Calculated properties

DD-r²SCANH gives KNO2 (potassium nitrite) in C2 a theoretical smallest direct gap of 7.864 eV.